DFT results

Compound & Symmetry & Case & Functional & Remark & Result \\
\hline
WMoSSe3 & P2/m & - & HISS & - & calculated smallest direct gap 1.796 eV; hole mass (harmonic mean over directions) 0.803 m_e \\
Pd3AgSe6 & R3 & - & DFT-LDA & doubtful & density of states within about 0.4 eV of the Fermi level 0.474 states/eV per atom \\
Sc6CoTe2 & P-62m & neutral tellurium on the scandium site (13-fold site), 27 atoms per supercell & r2SCAN meta-GGA & - & mean outward shift of the defect site's first shell of neighbours 0.116 Å; largest shift of a host atom 0.581 Å \\
Mg3Pt3Al2 & P63/mcm & - & r2SCAN meta-GGA & - & lattice constant a 7.606 Å; lattice constant c 5.253 Å \\
Ag4GaSnSb2 & Pmm2 & - & TM & doubtful: the cell isn't fully relaxed & volume 20 Å³/atom \\
CuAl5 & Pmmm & (110) surface, 4.5 Å film & HSE06 hybrid DFT & doubtful: it includes the strain energy of another functional's geometry & surface energy 0.9 J/m2 \\
ZnSiO3(010) slab & Pnc2 & film 14.4 angstroms in thickness & r2SCAN meta-GGA & - & calculated band gap 3.5 eV \\
Cd4SSe2Te & R3m & neutral sulfur on the selenium site (site 1 of 2), vs. pure elements, 32 atoms/cell & SevenNet-0 (machine-learned potential) & - & formation energy 0.0 eV \\
YSc3Ge8 & C222 & - & DFT (PBEsol) & - & formation energy -0.4 eV/atom \\
NaCd2InS4(100) slab & I-42m & film 15.1 angstroms in thickness & DFT-LDA & - & ionization energy 5.7 eV \\
Ta2Si3C5 & Cm & - & DFT (PBEsol) & - & density of states within about 0.4 eV of the Fermi level 0.363 states/eV per atom \\
CaPt6B2 & P6/mmm & (10-11) surface, 3.6 Å film & HSE06 hybrid DFT & - & calculated band gap 0.0 eV \\
Pt2PdNi6 & P42/mnm & - & r2SCAN meta-GGA & - & net magnetic moment 0.6 μB/atom \\
CsKCdSn & Amm2 & neutral potassium vacancy, vs. pure elements, 32 atoms/cell & HSE06 hybrid DFT & doubtful: it includes the strain energy of another functional's geometry & formation energy 0.9 eV \\
In4GaAl2As7 & Cm & neutral As vacancy (site 4 of 7), 42-atom cell & r2SCAN meta-GGA & - & mean outward shift of the defect site's first shell of neighbours -0.248 Å; largest shift of a host atom 0.480 Å \\
ScMoO4F & C2/m & - & r²SCANh & - & calculated widest gap near the Fermi level 5.093 eV; calculated gap between filled and empty levels 5.093 eV \\